Calculated properties

* rhombohedral Zn$_{2}$InSbO$_{6}$ (R3): r²SCAN density 6.79 g/cm³, energy above competing phases 13 meV/atom, cohesive energy 4.17 eV/atom
* orthorhombic BaCu$_{2}$Te$_{2}$ (Pnma): r²SCAN+rVV10 density 6.81 g/cm³, energy above competing phases 16 meV/atom, cohesive energy 3.97 eV/atom
* monoclinic Sr$_{3}$Mg$_{7}$Sn$_{4}$ (C2/m): r²SCAN+rVV10 density 3.97 g/cm³, energy above competing phases 31 meV/atom, cohesive energy 2.78 eV/atom, states at Fermi level 0.30 per eV per atom
* Pd2B (Pnnm), (010) surface: r²SCAN surface energy 1.71 J/m2